Computed values

Compound, Space group, Case, Theory, Result
Pd₃Pt, Cmmm, -, EAM (force field), lowest Γ-point phonon frequency excluding acoustic modes (imaginary reported as negative) 83.10 cm-1
Cs3KAu2AsP, Pm, "+2% biaxial strain in the (001) plane, other dimensions held", PBEsol, lowest Γ-point phonon frequency excluding acoustic modes (imaginary reported as negative) 31.42 cm-1
Ca3SeC3, Cmmm, "+1.5% uniaxial strain along [010], other dimensions held", PBEsol+D4, lowest Γ-point phonon frequency excluding acoustic modes (imaginary reported as negative) 46.68 cm-1
LaAgSb2, P4/nmm, -, r2SCAN, lowest Γ-point phonon frequency excluding acoustic modes (imaginary reported as negative) 40.76 cm-1
ZnGeO₃, P-1, lattice fixed to that of ZnTiO₃, PBEsol, lowest Γ-point phonon frequency excluding acoustic modes (imaginary reported as negative) 81.81 cm-1; one-third of the trace of the high-frequency dielectric tensor 3.540; direction-averaged n(0) 1.881
Cu₂Pd₃Ge, Cmmm, -1% uniaxial deformation along [010], PET-MAD-S 1.6 (machine-learned potential), lowest Γ-point phonon frequency excluding acoustic modes (imaginary reported as negative) 89.83 cm-1
Pt₃MgS₈, R-3m, -, rVV10, lowest Γ-point phonon frequency excluding acoustic modes (imaginary reported as negative) 71.97 cm-1
SnLi₂GeSe₃S, Cm, under biaxial strain of -1.6% in the (100) plane, PBEsol, lowest Γ-point phonon frequency excluding acoustic modes (imaginary reported as negative) 53.85 cm-1; one-third of the trace of the high-frequency dielectric tensor 9.309; direction-averaged n(0) 3.051